Calculated properties

Formula, Case, Functional, Remark, Result
reaction MoCp(CO)2(NO)* → Mo(cyclo[CCHCHCHCH])(CO)2(NO)* + H* on Mo(321) precovered with 10.8 NH per nm², surface cell area 1.67 nm², RPBE//rev-vdW-DF2, "the barrier may be far too high, as the path may not begin at the reactant's lowest pose", transition-state energy referenced to the vapour-phase reactant 1.82 eV
"hydroxylated α-Al2O3(0001), with 5.1 terminal OH and 5.1 bridging OH per nm²", "surface Al atom (bonded to 4 O, and to N of the adsorbate; 1.6 Å below the adsorbate-free surface's top heavy atom) beside intact adsorbed aniline, coverage 0.73 per nm²", r2SCAN on r2SCAN+rVV10 geometries, "at best metastable, as a reacted form is lower; a bond of the surface opens", "ground-state Bader charge of Al 2.49 e; Bader charge on Al in the core-hole state, including the charge of the hole 2.92 e"
initially bare MgO(100) with 2.8 O per 100 Å² replaced by S, "reaction O(surface) + 1/2 S2(g) → S(surface) + 1/2 O2(g), 1.41 nm² surface cell", RPBE//r2SCAN+rVV10, not checked against measurements, mean energy change of the reaction on going from zero to this coverage 2.00 eV
As2Se3 in non-crystalline form, "one He atom, single-cell bottleneck, center-to-nearest-atom distance 2.32 Å in the pristine glass, closest approach 2.68 Å between He and As", PBE0-D3(BJ) on r2SCAN+rVV10 geometries, not checked against measurements; a learned potential made the glass, "bottleneck energy of the easiest permeation path through the glass, relative to the permeant in vacuum 0.33 eV; diffusion barrier (highest point on the lowest-barrier path through the glass, relative to the lowest-energy site) 0.35 eV"
"OH-terminated α-cristobalite SiO2(101), 4.9 single SiOH/nm²", "reaction O-H* + Cr(acac)3 → O-Cr(acac)2* + Hacac (first ligand exchange), 1.63 nm² surface cell", ωB97M-V//r2SCAN+rVV10, r2SCAN+rVV10 missed its lab check on barriers; the saddle may be that of another motion, activation energy from the adsorbed state 1.27 eV; barrier for the back reaction of the adsorbed products 1.14 eV
baddeleyite (O2Zr), "Pt dopant on a Zr site, total magnetic moment 1 μB for q = -3 and 0 μB for q = -4, metastable configuration at q = -3", HSE06, it has rearranged away from the named sites; one charge is never the lowest (negative U); such energies were too low in their lab check, "vertical transition energy for radiative electron capture, initial charge state -3 0.24 eV; vertical photoionization energy for electron emission from charge state -4 2.91 eV"
reaction Ni(CH2CHCH2)(Cp)* → Ni(Cp)* + CH2CHCH2* on Al/Ni-terminated NiAl(110) precovered with 12.8 Al per nm², surface cell area 0.94 nm², rev-vdW-DF2, "this method missed its lab check on clean surfaces' barriers; the surface itself rearranges; the barrier may be far too high, as the path may not begin at the reactant's lowest pose", energy barrier for the surface reaction from the adsorbed initial state 1.57 eV
"gallium dangling bond back-bonded to three N atoms with an Br atom added, near the interface of Si3N4 on the polar faces of GaN", "interface 1 (Si3N4 on Ga-polar GaN(0001)), 0.6 Å into the GaN", r2SCAN, one site in one model; a metastable level in HSE06; the glass itself may hold the carrier; a lower structure may be missing; the passivant also bonds to other atoms; the carrier is trapped on other atoms nearby; the same calculation in HSE06 missed its lab check, +1/0 trap level above the GaN valence band edge 0.37 eV